crystal; space group; system; theory; result; experimental value
gamma-Ni31Si12; -; -; DFT (PBEsol); "modulus of elasticity in shear 75 GPa; elastic modulus (E) 203 GPa"; Ni31Si12 (P321): Young's modulus = 177 GPa (average for polycrystalline thin film)
ScS2; P21/c; no spin; r2SCAN+rVV10; atomic volume 17.4 Å³ per atom; -
Nb2TiC3; C2/m, monoclinic; single arsenic impurity atom; DFT (r2SCAN); "ΔH_sol(As on C site) 2.68 eV; enthalpy of solution of As substituting for C at the solubility limit 3.18 eV; As_C defect relaxation volume ΔV_rel 13.3 Å^3"; -
C6O3N6; P6_3/m, hexagonal; antimony-for-carbon substitution; the study of a defect in HSE06 (with r2SCAN+rVV10's lattice and size correction); "HSE06 donor charge transition level below the conduction band minimum 1.58 eV; acceptor transition level of the defect above the valence band maximum (HSE06) 3.10 eV; HSE06 trap depth of the deepest defect level, relative to the nearest band edge 1.58 eV"; -